At the rev-vdW-DF2 level, the AlI2–F bond-breaking step AlFI2* → AlI2* + F* on Al-terminated D023-ZrAl3(110) shows an Al–F distance in the transition state, breaking bond of 3.25 Å, a magnitude of the TS imaginary frequency with the slab atoms held fixed of 70 1/cm, a net Bader charge of the adsorbate at the transition state of -1.57 e and a zero-point energy correction to the forward activation energy of -0.02 eV.